## SrBi2O6 in P-31m, substitutional niobium impurity at the bismuth site (NbBi), 25% Nb
DFT-HSE06 results
calculated max. energy gap near EF: 2.831 eV
calculated ε(lowest unoccupied) − ε(highest occupied): 2.831 eV
measured: undoped SrBi2O6 (P-31m): optical gap = 2.0 eV (diffuse reflectance)

## BaFeTeO6 (11-20) in P312, 10.2 Å film
r²SCAN+rVV10 results
ionization energy: 6.59 eV

## CsMo3Te3, (10-10) film, about 9 Å thick
DFT-PBEsol results
lattice parameter along the a axis: 4.569 Å
unit cell dimension b: 10.09 Å
average distance from each atom to its closest neighbor: 2.852 Å
vertical height h between the lowest and highest atoms: 5.963 Å

## Y2VAsO8 in I-4m2
revTPSS results
electron band mass: 2.25 m_e